First-principles data

Calculations on a (010) slab of monoclinic Pb₂Cd₂S₃Te (Cm) (6.1 Å slab) with DFT-PBEsol (remark: doubtful: the cells may differ in a second way, such as a distortion that only some of them made, so their differences needn't come from the stated change) yield a computed direct band gap of 1.870 eV.
With DFT-PBEsol, we obtain for MnCoFePt5Pd2Ni2 (Pm) a mean nearest-neighbour (NN) distance of iron for a coordination number of 12 of 2.633 angstrom and a mean nearest-neighbour (NN) distance of platinum for a coordination number of 12 of 2.680 angstrom.
Calculations on a (110) slab of monoclinic Ca₃RhSn₃ (C2/m) (8.4 Å slab) with rVV10 yield a mean density of states in a window of roughly ±0.2 eV centred on E_F of 0.461 states/eV per atom.
Calculations on rhombohedral lead hafnate (R-3c) with DFT-HSE06 yield an absorption edge at α = 10 μm⁻¹ of 4.449 eV, a reflectance R at λ = 589 nm of 15.65 %, a refractive index at 589 nm of 2.309, a 589 nm extinction coefficient of 0.000, a refractive index at 193 nm of 3.040 and a 193 nm extinction coefficient of 1.217.